DFT results

underdense amorphous InGaZnO4 of density 4.75 g/cm³, O atom (bonded to 2 Ga and 1 Zn; 3.04 Å from the defect) at an O vacancy (charge 0; the missing O was bonded to 2 In and 1 Ga; nearest metals In at 1.5 Å, Ga at 1.9 Å, Zn at 3.0 Å, In at 3.1 Å and Ga at 3.4 Å) by LAK on r2SCAN geometries (remark: such values missed their lab check; a learned potential made the glass; includes a lasting rearrangement of the glass; the sign means little, as η is near 1) -> nuclear quadrupole coupling constant C_Q of ¹⁷O -4.99 MHz
amorphous InGaZnO_x (In/Ga/Zn molar ratio 1/1/4), O atom (bonded to 2 In and 2 Zn; 2.73 Å from the defect) at an O vacancy holding one H (charge -1; as H on metal; the missing O was bonded to 1 In, 1 Ga and 1 Zn; nearest metals Ga at 2.0 Å, In at 2.1 Å, Zn at 2.4 Å, In at 3.2 Å and Zn at 3.5 Å) by HSE06 on r2SCAN geometries (remark: such values missed their lab check; a learned potential made the glass; it may ionize in a larger cell; metals trap two of the electrons, and in HSE06 such forms are almost never as stable as charge +1) -> nuclear quadrupole coupling constant C_Q of ¹⁷O 3.66 MHz
amorphous InGaZnO_x (In/Ga/Zn molar ratio 4/1/1), O atom (bonded to 4 In; 3.60 Å from the defect) at an O vacancy (charge 0; the missing O was bonded to 3 In and 1 Zn; nearest metals In at 1.9 Å, In at 2.0 Å, In at 2.4 Å, Zn at 2.7 Å and Ga at 3.6 Å) by r2SCAN (remark: such values missed their lab check; a learned potential made the glass; it may ionize in a larger cell) -> nuclear quadrupole coupling constant C_Q of ¹⁷O 0.89 MHz, EFG asymmetry parameter η 0.65
amorphous InGaZnO_x (In/Ga/Zn molar ratio 1/2/1), O atom (bonded to 2 Ga and 1 Zn; 3.94 Å from the defect) at an O vacancy holding one H (charge +1; as H on metal; the missing O was bonded to 1 In, 1 Ga and 1 Zn; nearest metals Ga at 1.7 Å, Zn at 1.9 Å, In at 2.9 Å, Zn at 3.5 Å and Ga at 3.5 Å) by LAK on r2SCAN geometries (remark: such values missed their lab check; a learned potential made the glass; includes a lasting rearrangement of the glass) -> nuclear quadrupole coupling constant C_Q of ¹⁷O 4.08 MHz
amorphous indium-zinc oxide (1:5 In:Zn), O atom (bonded to 1 In and 2 Zn; 1.63 Å from the defect) at interstitial H (charge -1; as a hydroxyl; nearest metals Zn at 2.4 Å, Zn at 2.5 Å, In at 2.6 Å, Zn at 2.7 Å and In at 2.9 Å) by r2SCAN (remark: such values missed their lab check; a learned potential made the glass; it may ionize in a larger cell; metals trap two of the electrons, and in HSE06 such forms are almost never as stable as charge +1) -> nuclear quadrupole coupling constant C_Q of ¹⁷O 3.94 MHz, EFG asymmetry parameter η 0.52
amorphous In-Ga-Zn oxide (In:Ga:Zn = 2:1:1), O atom (bonded to 2 In and 2 Zn at 1.98 to 2.29 Å), defect-free, quenched sample 5 by HSE06 on r2SCAN geometries (remark: such values missed their lab check; a learned potential made the glass) -> nuclear quadrupole coupling constant C_Q of ¹⁷O 0.95 MHz
amorphous In-Ga oxide (In:Ga = 3:1), O atom (bonded to 2 In and 1 Ga; 2.84 Å from the defect) at an O vacancy (charge 0; the missing O was bonded to 2 In and 1 Ga; nearest metals Ga at 1.6 Å, In at 2.0 Å, In at 2.2 Å, Ga at 3.0 Å and In at 3.5 Å) by LAK on r2SCAN geometries (remark: such values missed their lab check; a learned potential made the glass) -> nuclear quadrupole coupling constant C_Q of ¹⁷O 4.93 MHz